First-principles data

Formula; Space group; System; Theory; Remark; Result
MgCu2I4; I-42m; -; r²SCAN; -; formation energy per atom -0.75 eV/atom
AgCuZnSnSe4; C2; C2 order; LDA; doubtful: it includes the strain energy of another functional's geometry; total-energy difference E − E(ordered I-4) -1.262 meV per atom
Sr6In2O; Fm-3m; -; MACE-MPA-0 (machine-learned potential); -; lowest optical phonon frequency at Γ (imaginary shown as negative) -30.04 cm⁻¹
NbRuGe; P-6m2; -; r²SCAN; -; atomic volume 15.4 Å³/atom
ScSn2TaO6; P4/mmm; -; MACE-MPA-0 (machine-learned potential); without LO-TO splitting; highest-frequency Γ mode without LO–TO splitting 726 cm⁻¹
double perovskite Sr2AlTaO6; -; +2% uniaxial strain along [110]; r²SCAN; -; atomic volume 12.0 Å³/atom
Mg2FeH6; Fm-3m; +2.25% shear strain between [110] and [001]; GGA-PBEsol; -; lowest optical phonon frequency at Γ (imaginary shown as negative) 210.4 cm⁻¹
Mn5Ga2Al; I4/mmm; -; HSE06; "not the ground state; doubtful: it includes the strain energy of another functional's geometry"; formation energy per atom 0.28 eV/atom
UO2Br; Cmcm; +2.4% uniaxial strain along [100], other dimensions held; LDA+U+SOC; -; "maximum atom-resolved spin moment 0.125 μB; maximum on-site orbital magnetic moment (absolute value) 0.312 μB"
Sn3Se4; Pbam; -; mBEEF; doubtful: it includes the strain energy of another functional's geometry; formation energy per atom -0.29 eV/atom
C5H7I2N5; Pnma; -; TASK; -; average electron effective mass 3.86 m_0
AuTaS3; Cmcm; -; r²SCAN; -; theoretical band gap Eg 0.00 eV
Fe2ZrSi2; I4/mmm; -; AM05; doubtful: it includes the strain energy of another functional's geometry; formation energy per atom -0.77 eV/atom
CaMnPH; P6_3mc; -; HSE06; not the ground state; "electronic DOS in a window of about ±0.2 eV centered on the Fermi energy 0.205 states/eV per atom; spin polarisation in the vicinity of the Fermi level -55.93 %; maximum atom-resolved spin moment 4.232 μB"
Mg3Hg3S4Se2; P3m1; -; M11-L; -; average electron effective mass 0.19 m_0
CoSnBiSb; Pm; -; r²SCAN; -; theoretical band gap Eg 0.00 eV
Mn3Pd11; C2/m; -; SevenNet-l3i5 (machine-learned potential); -; lowest optical phonon frequency at Γ (imaginary shown as negative) 55.58 cm⁻¹
VPd2; Immm; -1% biaxial strain in the (010) plane; HSE06; -; "electronic DOS in a window of about ±0.2 eV centered on the Fermi energy 0.603 states/eV per atom; average band velocity magnitude at EF 5.577 10⁵ m/s; E_strained − E_unstrained 1.818 meV per atom; average in-plane normal stress (+ tensile, − compressive) -2.123 GPa"
Sn2HfS6; -; sheet, on the lattice of Sn2PtS6; r²SCAN; -; electron affinity 5.45 eV
PbCuAsS4; I-4; I-4 order with 100% unlike pairs; GGA-PBEsol; -; atomic volume 23.9 Å³/atom
VSiO2; R-3m; -; GGA-PBEsol; -; atomic volume 9.5 Å³/atom
Y2V2CSi2; C2/m; -; optB88-vdW; -; electronic DOS in a window of about ±0.2 eV centered on the Fermi energy 0.739 states/eV per atom
GaAl4N2As3; I-4m2; -; r²SCAN; -; average electron effective mass 0.21 m_0
LaAg4Al3; R-3m; -; vdW-DF-C09; -; electronic DOS in a window of about ±0.2 eV centered on the Fermi energy 0.385 states/eV per atom